| formula | symmetry | case | observed | theory | remark | result |
|---|---|---|---|---|---|---|
| Ta$_{2}$Mo$_{2}$S$_{5}$Se$_{3}$ | No. 6 | -0.5% (001) biaxial strain | - | DFT-PBE | doubtful | density of states within about 0.4 eV of the Fermi level 0.460 states/eV per atom |
| arsenic (As) | No. 64 | at p = 2 GPa | - | DFT (LDA) | - | density of states within about 0.4 eV of the Fermi level 0.150 states/eV per atom; highest zone-centre vibration of the computed cell 249.1 cm⁻¹ |
| Pt$_{4}$GeSi$_{3}$ | No. 26 | - | - | DFT-PBE | doubtful: the average over energy may be far from the value at the Fermi level itself, and can even change the other way | density of states within about 0.4 eV of the Fermi level 0.264 states/eV per atom |
| NbNi9Al2 | P4/mmm | +1.5% uniaxial strain along [100] | - | PW91 | doubtful | density of states within about 0.4 eV of the Fermi level 0.498 states/eV per atom |
| Al$_{3}$B$_{3}$N$_{5}$P | No. 38 | - | - | DFT-r2SCAN | - | density of states within about 0.4 eV of the Fermi level 0.087 states/eV per atom |
| TiPt$_{3}$SSe$_{7}$ | No. 6 | - | - | PBE+D3(BJ) | doubtful | density of states within about 0.4 eV of the Fermi level 0.230 states/eV per atom |
| TiNb3C2N2 | P3m1 | +0.5% biaxial strain in the (0001) plane | - | DFT-PBE | - | density of states within about 0.4 eV of the Fermi level 0.533 states/eV per atom; energy relative to the unstrained cell 1.029 meV/atom; mean in-plane stress, positive in tension 3.091 GPa |
| MoSiC$_{2}$ | No. 156 | +4.5% (11$\bar{2}$0) biaxial strain, out-of-plane dimension fixed | - | DFT-PBEsol | - | density of states within about 0.4 eV of the Fermi level 0.483 states/eV per atom; energy relative to the unstrained cell 69.68 meV/atom; mean in-plane stress, positive in tension 20.52 GPa |
| Hf$_{5}$Zr$_{2}$N$_{7}$ | No. 12 | at p = 3 GPa | - | DFT-PBE | - | density of states within about 0.4 eV of the Fermi level 0.304 states/eV per atom |
| La$_{3}$FeAl$_{2}$O$_{9}$ | No. 123 | at p = 4 GPa | - | DFT-r2SCAN | - | density of states within about 0.4 eV of the Fermi level 0.164 states/eV per atom; spin polarisation near the Fermi level -54.25 % |
| Sb$_{2}$GaN$_{3}$ | No. 156 | - | - | DFT-PBEsol | doubtful | density of states within about 0.4 eV of the Fermi level 0.304 states/eV per atom |
| Ni$_{2}$CuPb | No. 156 | - | - | DFT-PBE | - | density of states within about 0.4 eV of the Fermi level 0.655 states/eV per atom |
| Nb$_{3}$TiO$_{8}$ | No. 21 | - | - | BLYP | - | density of states within about 0.4 eV of the Fermi level 0.375 states/eV per atom |
| ScAuSi | No. 187 | - | - | DFT-r2SCAN | doubtful | density of states within about 0.4 eV of the Fermi level 0.175 states/eV per atom |
| Pd$_{2}$Ni$_{5}$ | No. 166 | moments aligned ferromagnetically | - | DFT (LDA) | doubtful: the average over energy may be far from the value at the Fermi level itself, and can even change the other way | density of states within about 0.4 eV of the Fermi level 1.518 states/eV per atom |
| TaNb$_{2}$V$_{3}$N$_{6}$ | No. 6 | - | - | DFT-PBE | - | density of states within about 0.4 eV of the Fermi level 0.174 states/eV per atom |
| PdPt$_{2}$Ni$_{9}$ | No. 123 | - | - | DFT-PBEsol | - | density of states within about 0.4 eV of the Fermi level 1.536 states/eV per atom; spin polarisation near the Fermi level -61.24 %; largest spin moment on one atom 0.739 μB |
| chromium diantimonide (CrSb$_{2}$) | No. 43 | -1.5% (010) biaxial strain | unstrained CrSb2 (marcasite/loellingite type, Pnnm): ordered moment 1.94 μB (for Cr, 4 K, neutron diffraction) | DFT-r2SCAN | - | density of states within about 0.4 eV of the Fermi level 0.249 states/eV per atom; largest spin moment on one atom 3.057 μB |
| HfCrSb$_{2}$ | No. 164 | - | - | DFT-PBEsol | - | density of states within about 0.4 eV of the Fermi level 0.561 states/eV per atom; largest spin moment on one atom 2.763 μB |
| V2WMoTe8 | P3m1 | +0.5% biaxial strain in the (0001) plane | - | rev-vdW-DF2 | - | density of states within about 0.4 eV of the Fermi level 0.351 states/eV per atom; spin polarisation near the Fermi level -17.83 %; largest spin moment on one atom 0.868 μB; energy relative to the unstrained cell 0.502 meV/atom; mean in-plane stress, positive in tension 0.649 GPa |
| Pt$_{3}$B | No. 62 | - | - | WC | - | density of states within about 0.4 eV of the Fermi level 0.506 states/eV per atom |
| delta3-molybdenum mononitride | - | +2% (0001) biaxial strain, out-of-plane dimension fixed | - | PBE+rVV10L | doubtful: the average over energy may be far from the value at the Fermi level itself, and can even change the other way | density of states within about 0.4 eV of the Fermi level 0.405 states/eV per atom |
| Ir3AgCu4Al8 | Cm | +1% biaxial strain in the (100) plane | - | DFT-PBE | - | density of states within about 0.4 eV of the Fermi level 0.317 states/eV per atom; energy relative to the unstrained cell 2.260 meV/atom; mean in-plane stress, positive in tension 2.375 GPa |
| PdNi | Pmmn | spins alternating (110) planes | - | revPBE | doubtful | density of states within about 0.4 eV of the Fermi level 1.831 states/eV per atom |